formula & symmetry & case & functional & remark & result \\
\hline
cubic La$_2$O$_3$ & - & Cl interstitial defect, dopant-favourable growth limit, μ_Cl − μ_Cl(elemental) = -1.88 eV & r2SCAN with HSE06 band edges & a lower state may be missing; the guest may have taken a host atom's site; not checked against measurements & defect formation energy at the valence band maximum (q = -1) 4.32 eV; formation energy with the Fermi level at midgap 1.86 eV \\
gallium aluminum phosphide Ga$_3$AlP$_4$ & P$\bar{4}$3m & substitutional Sb impurity at the P site, ordered alloy, under the most favorable growth conditions for the defect, Δμ_Sb = 0 eV and Δμ_P = -0.58 eV relative to the elemental phases & r2SCAN with HSE06 band edges & not checked against measurements & defect formation energy at the valence band maximum (q = 0) 0.64 eV; formation energy with the Fermi level at midgap 0.64 eV \\
cubic Sc$_2$O$_3$ & Ia$\bar{3}$ & substitutional Al impurity at the Sc site, Wyckoff 8a site with 6 O neighbours, mean distance 2.12 Å, under the most favourable growth conditions, Δμ_Al = -6.63 eV and Δμ_Sc = -8.01 eV relative to the elemental phases & r2SCAN with HSE06 band edges & not checked against measurements & defect formation energy at the valence band maximum (q = +2) -0.28 eV \\
Zn$_4$SeS$_3$ & P$\bar{4}$3m & substitutional Ta impurity at the Zn site, ordered alloy, under the most favorable growth conditions for the defect, Δμ_Ta = -0.25 eV and Δμ_Zn = -0.12 eV relative to the elemental phases & r2SCAN with HSE06 band edges & an unsure finite-size correction; not checked against measurements & defect formation energy at the valence band maximum (q = +3) -1.14 eV \\
zircon-type HfSiO$_4$ & - & substitutional Cd impurity at the Si site, μ$_i$ = μ$_i$(pure element) for every species & HSE06 & not checked against measurements & defect formation energy at the valence band maximum (q = -4) 29.36 eV \\
Al$_2$SbAs & P$\bar{4}$m2 & substitutional Rh impurity at the Al site, ordered alloy, under the most favorable growth conditions for the defect, Δμ_Rh = -1.83 eV and Δμ_Al = -0.48 eV relative to the elemental phases & r2SCAN+rVV10 with HSE06 band edges & not checked against measurements & defect formation energy at the valence band maximum (q = +2) 2.71 eV; defect formation energy at the valence band maximum (q = +1) 2.72 eV; defect formation energy at the valence band maximum (q = 0) 3.06 eV; defect formation energy at the valence band maximum (q = -1) 4.23 eV; defect formation energy at the valence band maximum (q = -2) 5.90 eV; formation energy with the Fermi level at midgap 3.06 eV \\
rhombohedral YOF & R$\bar{3}$m & substitutional Nb impurity at the Y site, dopant-favourable growth limit, (Δμ_Nb, Δμ_Y) = (0, -3.25) eV with respect to the elements & r2SCAN with HSE06 band edges & the defect may not keep this charge in a larger cell; an unsure finite-size correction; not checked against measurements & defect formation energy at the valence band maximum (q = -4) 27.02 eV \\
orthorhombic Sb$_2$Se$_3$ & - & substitutional Br impurity at the Se site, substituting at Wyckoff site 4c with 3 Sb around it at a mean 2.76 Å, best-case growth environment for doping, Br at -1.08 eV and Se at -0.48 eV versus their elemental reservoirs & r2SCAN+rVV10 with HSE06 band edges & a lower state may be missing; not checked against measurements & defect formation energy at the valence band maximum (q = +1) -0.49 eV; defect formation energy at the valence band maximum (q = -1) 1.89 eV; formation energy with the Fermi level at midgap 0.21 eV \\
monoclinic As2Se3 & P21/c & interstitial Mn, with the pure elements as reservoirs & HSE06 & a lower state may be missing; a hybrid suits this metal reservoir poorly; not checked against measurements & defect formation energy at the valence band maximum (q = -3) 5.46 eV \\
galena (PbS) & Fm$\bar{3}$m & Ni interstitial defect, dopant-favourable growth limit, μ_Ni − μ_Ni(elemental) = -0.01 eV & r2SCAN+rVV10 with HSE06 band edges & a lower state may be missing; not checked against measurements & defect formation energy at the valence band maximum (q = +2) 0.94 eV; defect formation energy at the valence band maximum (q = +1) 0.95 eV; defect formation energy at the valence band maximum (q = 0) 1.30 eV; formation energy with the Fermi level at midgap 1.30 eV \\
stibnite Sb2S3 & Pnma & Bi on Sb's site, on the 4c site with 6 S neighbours at a mean 2.84 Å, in the growth that favours it most, with chemical potentials relative to the elements of -0.34 eV for Bi and 0 eV for Sb & r2SCAN+rVV10 with HSE06 band edges & a lower state may be missing; not checked against measurements & defect formation energy at the valence band maximum (q = +2) -0.55 eV; defect formation energy at the valence band maximum (q = 0) 0.00 eV; defect formation energy at the valence band maximum (q = -2) 3.27 eV; formation energy with the Fermi level at midgap 0.00 eV \\
MgAl$_2$O$_4$ spinel & - & substitutional Mn impurity at the Mg site, dopant-favourable growth limit, (Δμ_Mn, Δμ_Mg) = (0, -2.09) eV with respect to the elements & r2SCAN with HSE06 band edges & not checked against measurements & defect formation energy at the valence band maximum (q = +2) -3.79 eV; defect formation energy at the valence band maximum (q = +1) -2.38 eV; defect formation energy at the valence band maximum (q = 0) 0.05 eV; defect formation energy at the valence band maximum (q = -1) 7.73 eV; formation energy with the Fermi level at midgap 0.05 eV \\
tungstenite (WS$_2$) & P6$_3$/mmc & substitutional Au impurity at the W site, μ$_i$ = μ$_i$(pure element) for every species & HSE06 & a hybrid suits this metal reservoir poorly; not checked against measurements & defect formation energy at the valence band maximum (q = +1) 7.35 eV \\
InAl3As4 & P-43m & Ca on Al's site, an ordered alloy, in the growth that favours it most, with chemical potentials relative to the elements of -2.56 eV for Ca and -1.21 eV for Al & r2SCAN with HSE06 band edges + a polaron self-interaction correction & not converged with the cell's size; not checked against measurements & defect formation energy at the valence band maximum (q = 0) 2.15 eV \\
Al$_4$Sb$_3$As & P$\bar{4}$3m & substitutional Ba impurity at the Al site, ordered compound, μ$_i$ set to the pure elements & HSE06 & not converged with the cell's size; not checked against measurements & defect formation energy at the valence band maximum (q = +1) 1.10 eV \\
zeta-Nb$_2$O$_5$ & - & substitutional Co impurity at the Nb site, dopant-favourable growth limit, (Δμ_Co, Δμ_Nb) = (-1.77, -7.36) eV with respect to the elements & r2SCAN with HSE06 band edges & an unsure finite-size correction; not checked against measurements & defect formation energy at the valence band maximum (q = +6) -2.39 eV \\
BiSbTe$_3$ & P2/m & substitutional Au impurity at the Sb site, ordered alloy, Δμ_Au = 0 eV and Δμ_Sb = 0 eV relative to the elemental phases & r2SCAN+rVV10 with HSE06 band edges & an unsure finite-size correction; not checked against measurements & defect formation energy at the valence band maximum (q = -2) 1.09 eV; formation energy with the Fermi level at midgap 0.48 eV \\
rock-salt PbSe & - & substitutional In impurity at the Pb site, dopant-favourable growth limit, (Δμ_In, Δμ_Pb) = (0, -0.03) eV with respect to the elements & r2SCAN+rVV10 with HSE06 band edges & not checked against measurements & defect formation energy at the valence band maximum (q = +1) -0.10 eV; defect formation energy at the valence band maximum (q = -1) 1.05 eV; formation energy with the Fermi level at midgap 0.26 eV \\
yttrium aluminum garnet (Y$_3$Al$_5$O$_{12}$) & - & substitutional As impurity at the O site, μ$_i$ = μ$_i$(pure element) for every species & HSE06 & an unsure finite-size correction; not checked against measurements & defect formation energy at the valence band maximum (q = +7) -4.65 eV \\
Ge4SeS3 & P-1 & As on S's site, an ordered alloy, on the 2i site with 3 Ge neighbours at a mean 2.44 Å, in the growth that favours it most, with chemical potentials relative to the elements of -0.16 eV for As and -0.6 eV for S & r2SCAN+rVV10 with HSE06 band edges & the defect may not keep this charge in a larger cell; not checked against measurements & defect formation energy at the valence band maximum (q = +3) 1.67 eV; defect formation energy at the valence band maximum (q = +2) 1.35 eV \\
InAl3P4 & P-43m & interstitial Li, an ordered alloy, in the growth that favours it most, with chemical potentials relative to the elements of -0.98 eV for Li & r2SCAN with HSE06 band edges + a hydrogenic model with r2SCAN's band mass & a lower state may be missing; not checked against measurements & defect formation energy at the valence band maximum (q = 0) 1.54 eV \\
rutile GeO$_2$ & P4$_2$/mnm & substitutional Sc impurity at the Ge site, dopant-favourable growth limit, (Δμ_Sc, Δμ_Ge) = (-8.15, -3.25) eV with respect to the elements & r2SCAN with HSE06 band edges & not checked against measurements & defect formation energy at the valence band maximum (q = -1) 3.35 eV; formation energy with the Fermi level at midgap 1.48 eV \\
tetragonal HfO$_2$ & - & C interstitial defect, dopant-favourable growth limit, μ_C − μ_C(elemental) = 0 eV & r2SCAN with HSE06 band edges & a lower state may be missing; not checked against measurements & defect formation energy at the valence band maximum (q = -2) 12.91 eV \\